Formula & Space group & Functional & Remark & Formation energy per atom [eV per atom] \\
\hline
RhAl2 & I4/mmm & RPA@r2SCAN & - & -0.79 \\
HgGeTe & Pmn2_1 & DFT-PBEsol & - & 0.02 \\
Cd4SnS3Te2 & R3m & PET-MAD-S 1.6 (machine-learned potential) & doubtful: it includes the strain energy of another functional's geometry & -0.52 \\
IrRh4 & I4/m & SevenNet-0 (machine-learned potential) & - & 0.00 \\
InGaPSb & Pmmm & DFT-HSE06 & doubtful: it includes the strain energy of another functional's geometry & 0.31 \\
SnGeC4 & P-3m1 & DFT-HSE06 & doubtful: it includes the strain energy of another functional's geometry & 0.74 \\
HfZrGa2 & P2_1/c & vdW-DF2 & doubtful: it includes the strain energy of another functional's geometry & -0.34 \\
BaPd2Sb2 & I4/mmm & DFT (LDA) & - & -0.80 \\
full-Heusler ZrCo2Ga & Fm-3m & DFT-r2SCAN & - & -0.44 \\
NaMg3CdP3 & Pmm2 & DFT-PBEsol & - & -0.43 \\
half-Heusler VCoGe & - & DFT-r2SCAN & - & -0.40 \\
Ta2TiSi3C6 & P3m1 & optB88-vdW & doubtful: it includes the strain energy of another functional's geometry & -0.10 \\